formula & case & theory & mean Bader charge per added chlorine atom bonded to 2 Au [e] & r(Cl-Au), average bond length for added Cl atoms bonded to 2 Au [angstrom] \\
\hline
Au(100) surface carrying 0.7 adsorbed chlorine atoms per nm², with no termination before adsorption & 1.34 nm² surface cell & r2SCAN+rVV10 & -0.43 & 2.484 \\